DFT results

| crystal | system | theory | remark | mean reaction energy (from zero up to this coverage) [eV] |
|---|---|---|---|---|
| Cl-terminated Ge(100)-(2×1), one Cl per dimer atom, after substituting F for 6.3 Cl per nm² | reaction Cl(surface) + 1/2 F2(g) → F(surface) + 1/2 Cl2(g), 1.28 nm² supercell | r2SCAN+rVV10 | this method missed its lab check on metals | -1.51 |